crystal & space group & case & theory & result & measured \\
\hline
Zr$_{5}$Al$_{3}$N & P6$_{3}$/mcm, No. 193 & - & r2SCAN meta-GGA & minimum anti-site pair energy 1.56 eV & - \\
AlGeTe$_{3}$ & P$\bar{3}$1m, No. 162 & - & G0W0@r2SCAN & quasi-particle gap from single-shot GW 1.89 eV & - \\
NiNb$_{2}$O$_{6}$ & P4$_{2}$/mnm, No. 136 & - & r2SCAN+U+rVV10 & ρ$_{calc}$ 5.59 g/cc; energy relative to competing phases 32 meV/atom & - \\
Pb$_{2}$MnTeO$_{6}$ & Fm$\bar{3}$m, No. 225 & - & r2SCAN+U & ρ$_{calc}$ 8.66 g/cc; energy relative to competing phases 27 meV/atom & density 8.643 g/cm³ (cubic, single crystal, X-ray density) \\
SrZrO$_{3}$ & Cmcm, No. 63 & - & r2SCAN+rVV10 & ρ$_{calc}$ 5.46 g/cc; energy relative to competing phases 7 meV/atom; E$_{coh}$ per atom 6.94 eV per atom & SrZrO3 (Pnma): density 5.52 g/cm³ (theoretical (X-ray) density, alternative report) \\
rhombohedral BaTiO$_{3}$(11$\bar{2}$0) & - & - & r2SCAN meta-GGA & surface formation energy 1.16 J/m^2 & - \\
LaIrSb & Pnma & - & r2SCAN meta-GGA & net magnetization 0.00 μ_B/atom & - \\
Li$_{2}$TeO$_{4}$ & P4$_{1}$22, No. 91 & - & r2SCAN meta-GGA & ΔE$_{f}$ -1.68 eV per atom & - \\
BiGa$_{2}$S$_{4}$ & P4/nnc, No. 126 & - & r2SCAN meta-GGA & ρ$_{calc}$ 4.53 g/cc; energy relative to competing phases -34 meV/atom; E$_{coh}$ per atom 3.54 eV per atom & - \\
In$_{2}$TeSe & Pm, No. 6 & - & r2SCAN meta-GGA & volume per atom 34.3 A^3/atom & - \\
Cu$_{2}$B$_{2}$SeS$_{3}$ & C2, No. 5 & - & r2SCAN meta-GGA & volume per atom 14.7 A^3/atom & - \\
Ag$_{16}$Cu$_{8}$P$_{8}$SeS$_{31}$ & P1, No. 1 & - & r2SCANh & net magnetization 0.00 μ_B/atom & - \\
CsY$_{2}$CuS$_{4}$ & Cmcm, No. 63 & - & r2SCAN+rVV10 & net magnetization 0.00 μ_B/atom & - \\
Y$_{3}$Cu$_{11}$(011) & Immm, No. 71 & - & r2SCAN meta-GGA & non-dissociative CH$_{4}$ adsorption energy with the r2SCAN functional -0.17 eV & - \\
SnS$_{2}$ & Fd$\bar{3}$m, No. 227 & S self-interstitial & the study of a defect (r2SCAN, against HSE06's band edges) & defect formation energy at mid-gap under the most favorable growth conditions 1.31 eV; interstitial formation energy at mid-gap (elemental reference) 1.31 eV & - \\
SrMgO$_{2}$ & P3$_{1}$21, No. 152 & - & HSE06 hybrid DFT & computed min. direct gap 4.94 eV; computed energy gap including spin-orbit interaction 4.79 eV & - \\